Q: What does r²SCAN give for Hf2TiNbN4 (R3m) (+2% biaxial strain in the (0001) plane)?
A: The average volume per atom is 11 Å3/atom.

Q: What does PBEsol give for orthorhombic ordered NiGe₀.₅Si₀.₅ (Pmc2₁, #26) (ε_[010] = -0.5%, uniaxial)?
A: The average volume per atom is 12 Å3/atom.

Task: estimate the PBEsol result for tetragonal Hf₂ZrTiO₈ (P4̄2m, #111) (+1.5% biaxial strain parallel to (001)).
Answer: wavenumber of the lowest-lying optical phonon at the Brillouin zone centre (negative if imaginary) 100.2 cm^-1

Q: What does PBEsol give for tetragonal BaSrHf₂O₆ (P4/mmm, #123)?
A: The average volume per atom is 14 Å3/atom.

Q: What does PET-OMat-S (machine-learned potential) give for tetragonal BaFe₂SnO₆ (P4/mmm, #123)?
A: The bulk modulus B is 140 GPa.

Task: estimate the PBEsol result for K2GeF6 (P-3m1) (-1.5% uniaxial strain along [0001]).
Answer: mean transverse strain ε_trans 0.265 %

Task: estimate the PBEsol result for hexagonal HfMoN₂ (P6̄, #174) (remark: doubtful: it includes the strain energy of another functional's geometry).
Answer: ΔE_f -1.3 eV per atom

Q: What does SevenNet-l3i5+D3(BJ) (machine-learned potential) give for rhombohedral BiInSe₂Te (R3m, #160)?
A: The wavenumber of the lowest-lying optical phonon at the Brillouin zone centre (negative if imaginary) is 41.68 cm^-1.

Task: estimate the PBE result for monoclinic ZrGeSi₄N₈ (Pm, #6) (-3.6% biaxial strain parallel to (001)).
Answer: a-axis lattice constant 7.637 Å, length of lattice vector b 2.921 Å, lattice parameter c 8.022 Å, theoretical density 4.018 g/cc, mean nearest-neighbour distance 1.754 Å and shortest N nearest-neighbour distance 1.701 Å

Task: estimate the LDA result for tetragonal CoNiGeSi (P4mm, #99) (remark: doubtful).
Answer: mean density of states in a window of roughly ±0.2 eV centred on E_F 0.484 states/eV per atom

Task: estimate the PBE result for Sr2FeOsO6 (Fm-3m) (remark: doubtful).
Answer: mean density of states in a window of roughly ±0.2 eV centred on E_F 0.557 states/eV per atom

Q: What does GW (G0W0 from PBE) give for B4 magnesium selenide?
A: The calculated E_g (direct) is 3.978 eV.
When MgSe (zinc blende, F-43m) is measured, the band gap is 4.05 eV (300 K).